r2SCAN+rVV10 run on Sr₄Sb₃ [I-43d] finished: modulus of rigidity = 18.9 GPa, Young's modulus = 48.3 GPa, Poisson's ratio = 0.28, density = 4.83 g cm⁻³, modulus of hydrostatic compression = 36.3 GPa, universal anisotropic index = 0.53